Relaxed structures from a DFT study of Rh(CH2CHCH) adsorbed on Rh(100)

They can include metastable forms and reference structures, such as a clean host or a free molecule. Learned potentials proposed many of the starting structures, and made any amorphous part.

A slab (C3H4Rh81), relaxed in rev-vdW-DF2 with the first 48 atoms held:
88
Lattice="10.7803 0 0 0 10.7803 0 0 0 25" pbc="T T F"
Rh 0 0 6
Rh 2.695 0 6
Rh 5.39 0 6
Rh 8.085 0 6
Rh 0 2.695 6
Rh 2.695 2.695 6
Rh 5.39 2.695 6
Rh 8.085 2.695 6
Rh 0 5.39 6
Rh 2.695 5.39 6
Rh 5.39 5.39 6
Rh 8.085 5.39 6
Rh 0 8.085 6
Rh 2.695 8.085 6
Rh 5.39 8.085 6
Rh 8.085 8.085 6
Rh 1.347 1.347 7.906
Rh 4.043 1.347 7.906
Rh 6.738 1.347 7.906
Rh 9.433 1.347 7.906
Rh 1.347 4.043 7.906
Rh 4.043 4.043 7.906
Rh 6.738 4.043 7.906
Rh 9.433 4.043 7.906
Rh 1.347 6.738 7.906
Rh 4.043 6.738 7.906
Rh 6.738 6.738 7.906
Rh 9.433 6.738 7.906
Rh 1.347 9.433 7.906
Rh 4.043 9.433 7.906
Rh 6.738 9.433 7.906
Rh 9.433 9.433 7.906
Rh 0 0 9.811
Rh 2.695 0 9.811
Rh 5.39 0 9.811
Rh 8.085 0 9.811
Rh 0 2.695 9.811
Rh 2.695 2.695 9.811
Rh 5.39 2.695 9.811
Rh 8.085 2.695 9.811
Rh 0 5.39 9.811
Rh 2.695 5.39 9.811
Rh 5.39 5.39 9.811
Rh 8.085 5.39 9.811
Rh 0 8.085 9.811
Rh 2.695 8.085 9.811
Rh 5.39 8.085 9.811
Rh 8.085 8.085 9.811
Rh 1.359 1.341 11.737
Rh 4.045 1.346 11.744
Rh 6.732 1.342 11.745
Rh 9.439 1.349 11.727
Rh 6.731 4.036 11.736
Rh 9.424 4.043 11.722
Rh 1.333 4.057 11.713
Rh 4.045 4.051 11.733
Rh 1.344 6.74 11.722
Rh 4.035 6.743 11.734
Rh 6.735 6.736 11.73
Rh 9.431 6.736 11.72
Rh 1.362 9.432 11.738
Rh 4.044 9.443 11.747
Rh 6.749 9.427 11.728
Rh 9.447 9.43 11.727
Rh 8.127 0.002 13.541
Rh 10.764 2.71 13.543
Rh 2.679 5.407 13.547
Rh 10.776 5.389 13.549
Rh 8.095 8.072 13.547
Rh 0.01 0.002 13.551
Rh 2.677 2.73 13.576
Rh 5.357 2.67 13.638
Rh 8.09 2.706 13.556
Rh 5.393 5.393 13.554
Rh 8.084 5.384 13.553
Rh 5.417 8.045 13.579
Rh 0.005 8.08 13.551
Rh 2.677 8.1 13.604
Rh 5.497 0.007 13.661
Rh 2.666 0.09 13.773
C 3.118 1.552 15.155
Rh 4.096 9.366 15.262
C 4.531 1.795 15.484
C 5.391 0.608 15.663
H 6.404 0.802 16.046
H 2.365 1.685 15.954
H 4.729 2.658 16.147
H 4.95 10.616 16.41

A slab (C3H4Rh81), relaxed in rev-vdW-DF2 with the first 48 atoms held:
88
Lattice="10.7803 0 0 0 10.7803 0 0 0 25" pbc="T T F"
Rh 0 0 6
Rh 2.695 0 6
Rh 5.39 0 6
Rh 8.085 0 6
Rh 0 2.695 6
Rh 2.695 2.695 6
Rh 5.39 2.695 6
Rh 8.085 2.695 6
Rh 0 5.39 6
Rh 2.695 5.39 6
Rh 5.39 5.39 6
Rh 8.085 5.39 6
Rh 0 8.085 6
Rh 2.695 8.085 6
Rh 5.39 8.085 6
Rh 8.085 8.085 6
Rh 1.347 1.347 7.906
Rh 4.043 1.347 7.906
Rh 6.738 1.347 7.906
Rh 9.433 1.347 7.906
Rh 1.347 4.043 7.906
Rh 4.043 4.043 7.906
Rh 6.738 4.043 7.906
Rh 9.433 4.043 7.906
Rh 1.347 6.738 7.906
Rh 4.043 6.738 7.906
Rh 6.738 6.738 7.906
Rh 9.433 6.738 7.906
Rh 1.347 9.433 7.906
Rh 4.043 9.433 7.906
Rh 6.738 9.433 7.906
Rh 9.433 9.433 7.906
Rh 0 0 9.811
Rh 2.695 0 9.811
Rh 5.39 0 9.811
Rh 8.085 0 9.811
Rh 0 2.695 9.811
Rh 2.695 2.695 9.811
Rh 5.39 2.695 9.811
Rh 8.085 2.695 9.811
Rh 0 5.39 9.811
Rh 2.695 5.39 9.811
Rh 5.39 5.39 9.811
Rh 8.085 5.39 9.811
Rh 0 8.085 9.811
Rh 2.695 8.085 9.811
Rh 5.39 8.085 9.811
Rh 8.085 8.085 9.811
Rh 1.341 1.342 11.721
Rh 4.043 1.344 11.732
Rh 6.744 1.333 11.747
Rh 9.422 1.358 11.738
Rh 1.343 4.049 11.722
Rh 6.733 4.038 11.742
Rh 9.437 4.048 11.722
Rh 4.026 4.056 11.727
Rh 1.359 6.742 11.728
Rh 4.057 6.733 11.747
Rh 6.742 6.736 11.732
Rh 9.449 6.753 11.71
Rh 1.353 9.433 11.728
Rh 6.737 9.429 11.743
Rh 9.418 9.452 11.74
Rh 4.062 9.444 11.757
Rh -0.001 2.698 13.549
Rh 2.648 2.695 13.539
Rh 0.004 5.4 13.55
Rh 8.1 8.068 13.546
Rh 0.01 0 13.552
Rh 5.286 2.656 13.573
Rh 8.125 2.739 13.585
Rh 2.695 5.396 13.557
Rh 5.417 5.384 13.617
Rh 8.118 5.412 13.564
Rh 0.005 8.088 13.553
Rh 2.697 8.085 13.56
Rh 5.394 8.056 13.559
Rh 2.677 10.777 13.556
Rh 8.141 10.771 13.618
Rh 5.365 10.757 13.707
Rh 6.693 3.888 15.33
C 6.682 0.102 15.466
H 7.659 0.673 15.474
C 5.399 2.36 15.574
C 5.525 0.919 15.718
H 6.731 9.924 15.988
H 4.528 2.782 16.112
H 4.727 0.443 16.305

A slab (C3H4Rh81), relaxed in rev-vdW-DF2 with the first 48 atoms held:
88
Lattice="10.7803 0 0 0 10.7803 0 0 0 25" pbc="T T F"
Rh 0 0 6
Rh 2.695 0 6
Rh 5.39 0 6
Rh 8.085 0 6
Rh 0 2.695 6
Rh 2.695 2.695 6
Rh 5.39 2.695 6
Rh 8.085 2.695 6
Rh 0 5.39 6
Rh 2.695 5.39 6
Rh 5.39 5.39 6
Rh 8.085 5.39 6
Rh 0 8.085 6
Rh 2.695 8.085 6
Rh 5.39 8.085 6
Rh 8.085 8.085 6
Rh 1.347 1.347 7.906
Rh 4.043 1.347 7.906
Rh 6.738 1.347 7.906
Rh 9.433 1.347 7.906
Rh 1.347 4.043 7.906
Rh 4.043 4.043 7.906
Rh 6.738 4.043 7.906
Rh 9.433 4.043 7.906
Rh 1.347 6.738 7.906
Rh 4.043 6.738 7.906
Rh 6.738 6.738 7.906
Rh 9.433 6.738 7.906
Rh 1.347 9.433 7.906
Rh 4.043 9.433 7.906
Rh 6.738 9.433 7.906
Rh 9.433 9.433 7.906
Rh 0 0 9.811
Rh 2.695 0 9.811
Rh 5.39 0 9.811
Rh 8.085 0 9.811
Rh 0 2.695 9.811
Rh 2.695 2.695 9.811
Rh 5.39 2.695 9.811
Rh 8.085 2.695 9.811
Rh 0 5.39 9.811
Rh 2.695 5.39 9.811
Rh 5.39 5.39 9.811
Rh 8.085 5.39 9.811
Rh 0 8.085 9.811
Rh 2.695 8.085 9.811
Rh 5.39 8.085 9.811
Rh 8.085 8.085 9.811
Rh 1.343 1.35 11.728
Rh 4.045 1.344 11.739
Rh 9.432 1.345 11.745
Rh 6.738 1.351 11.738
Rh 1.351 4.036 11.743
Rh 4.047 4.049 11.725
Rh 6.746 4.049 11.727
Rh 9.436 4.044 11.739
Rh 1.343 6.734 11.724
Rh 4.049 6.736 11.723
Rh 6.74 6.746 11.729
Rh 9.433 6.744 11.729
Rh 1.346 9.434 11.735
Rh 4.059 9.418 11.727
Rh 6.733 9.445 11.748
Rh 9.434 9.441 11.748
Rh 2.696 5.399 13.549
Rh 2.692 8.052 13.54
Rh 0.013 0.033 13.638
Rh 5.393 0.009 13.614
Rh 8.069 0.001 13.566
Rh 0.02 2.696 13.607
Rh 2.727 2.736 13.576
Rh 5.401 2.725 13.576
Rh 8.083 2.707 13.556
Rh 5.396 5.395 13.553
Rh 8.088 5.398 13.555
Rh 10.777 5.4 13.558
Rh 5.393 8.085 13.559
Rh 8.088 8.089 13.56
Rh 10.774 8.074 13.559
Rh 2.655 10.699 13.583
Rh 3.94 1.285 15.333
C 2.177 0.297 15.521
C 0.789 0.736 15.616
C 0.387 2.143 15.616
H 1.166 2.858 15.922
H 10.203 2.332 16.106
H 2.414 10.176 16.122
H 0.128 0.051 16.175

A slab (C3H4Rh81), relaxed in rev-vdW-DF2 with the first 48 atoms held:
88
Lattice="10.7803 0 0 0 10.7803 0 0 0 25" pbc="T T F"
Rh 0 0 6
Rh 2.695 0 6
Rh 5.39 0 6
Rh 8.085 0 6
Rh 0 2.695 6
Rh 2.695 2.695 6
Rh 5.39 2.695 6
Rh 8.085 2.695 6
Rh 0 5.39 6
Rh 2.695 5.39 6
Rh 5.39 5.39 6
Rh 8.085 5.39 6
Rh 0 8.085 6
Rh 2.695 8.085 6
Rh 5.39 8.085 6
Rh 8.085 8.085 6
Rh 1.347 1.347 7.906
Rh 4.043 1.347 7.906
Rh 6.738 1.347 7.906
Rh 9.433 1.347 7.906
Rh 1.347 4.043 7.906
Rh 4.043 4.043 7.906
Rh 6.738 4.043 7.906
Rh 9.433 4.043 7.906
Rh 1.347 6.738 7.906
Rh 4.043 6.738 7.906
Rh 6.738 6.738 7.906
Rh 9.433 6.738 7.906
Rh 1.347 9.433 7.906
Rh 4.043 9.433 7.906
Rh 6.738 9.433 7.906
Rh 9.433 9.433 7.906
Rh 0 0 9.811
Rh 2.695 0 9.811
Rh 5.39 0 9.811
Rh 8.085 0 9.811
Rh 0 2.695 9.811
Rh 2.695 2.695 9.811
Rh 5.39 2.695 9.811
Rh 8.085 2.695 9.811
Rh 0 5.39 9.811
Rh 2.695 5.39 9.811
Rh 5.39 5.39 9.811
Rh 8.085 5.39 9.811
Rh 0 8.085 9.811
Rh 2.695 8.085 9.811
Rh 5.39 8.085 9.811
Rh 8.085 8.085 9.811
Rh 4.043 1.347 11.736
Rh 6.735 1.342 11.741
Rh 9.434 1.338 11.747
Rh 1.344 1.352 11.732
Rh 1.339 4.047 11.723
Rh 4.048 4.046 11.718
Rh 6.741 4.04 11.722
Rh 9.43 4.038 11.728
Rh 1.341 6.738 11.728
Rh 4.037 6.744 11.729
Rh 6.736 6.74 11.725
Rh 9.425 6.732 11.719
Rh 1.343 9.435 11.737
Rh 4.045 9.434 11.746
Rh 6.739 9.437 11.741
Rh 9.435 9.434 11.749
Rh 2.695 2.742 13.536
Rh 5.403 2.715 13.548
Rh 2.698 5.385 13.544
Rh 5.4 8.067 13.547
Rh 0.013 0.002 13.605
Rh 8.084 2.696 13.555
Rh 10.777 2.696 13.554
Rh 5.392 5.389 13.551
Rh 8.079 5.387 13.553
Rh 10.771 5.394 13.55
Rh 2.69 8.025 13.575
Rh 8.086 8.074 13.553
Rh 10.762 8.066 13.61
Rh 8.07 10.779 13.568
Rh 2.725 0.107 13.658
Rh 5.37 10.768 13.679
C 4.044 0.093 15.229
Rh 1.437 9.428 15.296
H 4.079 1.064 15.756
H 4.022 8.796 15.956
C 3.515 9.769 16.036
C 2.533 9.926 17.047
H 2.221 0.154 17.346
H 2.408 9.145 17.803

A slab (C3H4Rh81), relaxed in rev-vdW-DF2 with the first 48 atoms held:
88
Lattice="10.7803 0 0 0 10.7803 0 0 0 25" pbc="T T F"
Rh 0 0 6
Rh 2.695 0 6
Rh 5.39 0 6
Rh 8.085 0 6
Rh 0 2.695 6
Rh 2.695 2.695 6
Rh 5.39 2.695 6
Rh 8.085 2.695 6
Rh 0 5.39 6
Rh 2.695 5.39 6
Rh 5.39 5.39 6
Rh 8.085 5.39 6
Rh 0 8.085 6
Rh 2.695 8.085 6
Rh 5.39 8.085 6
Rh 8.085 8.085 6
Rh 1.347 1.347 7.906
Rh 4.043 1.347 7.906
Rh 6.738 1.347 7.906
Rh 9.433 1.347 7.906
Rh 1.347 4.043 7.906
Rh 4.043 4.043 7.906
Rh 6.738 4.043 7.906
Rh 9.433 4.043 7.906
Rh 1.347 6.738 7.906
Rh 4.043 6.738 7.906
Rh 6.738 6.738 7.906
Rh 9.433 6.738 7.906
Rh 1.347 9.433 7.906
Rh 4.043 9.433 7.906
Rh 6.738 9.433 7.906
Rh 9.433 9.433 7.906
Rh 0 0 9.811
Rh 2.695 0 9.811
Rh 5.39 0 9.811
Rh 8.085 0 9.811
Rh 0 2.695 9.811
Rh 2.695 2.695 9.811
Rh 5.39 2.695 9.811
Rh 8.085 2.695 9.811
Rh 0 5.39 9.811
Rh 2.695 5.39 9.811
Rh 5.39 5.39 9.811
Rh 8.085 5.39 9.811
Rh 0 8.085 9.811
Rh 2.695 8.085 9.811
Rh 5.39 8.085 9.811
Rh 8.085 8.085 9.811
Rh 1.351 1.345 11.719
Rh 6.737 1.343 11.735
Rh 9.432 1.344 11.723
Rh 4.054 1.361 11.739
Rh 1.347 4.04 11.72
Rh 9.421 4.048 11.742
Rh 4.048 4.056 11.741
Rh 1.35 6.738 11.726
Rh 4.048 6.74 11.741
Rh 9.435 6.742 11.738
Rh 1.346 9.433 11.722
Rh 4.032 9.443 11.719
Rh 6.733 9.423 11.732
Rh 9.437 9.428 11.721
Rh 6.732 4.036 11.757
Rh 6.743 6.725 11.756
Rh 0.011 2.686 13.548
Rh 2.671 2.687 13.544
Rh 0.016 5.389 13.543
Rh 2.672 5.39 13.546
Rh 5.384 10.757 13.549
Rh 8.094 10.764 13.547
Rh 0.003 0.001 13.552
Rh 2.691 -0.001 13.553
Rh 5.373 2.642 13.608
Rh 8.117 2.65 13.554
Rh 0.007 8.095 13.55
Rh 2.689 8.093 13.552
Rh 5.375 8.091 13.57
Rh 8.112 8.117 13.588
Rh 8.139 5.315 13.66
Rh 5.309 5.351 13.713
Rh 6.722 6.761 15.32
H 5.708 3.039 15.383
C 5.479 4.187 15.473
C 7.892 5.023 15.618
H 4.539 4.241 16.038
C 6.626 4.78 16.199
H 8.782 5.13 16.251
H 6.54 4.83 17.297
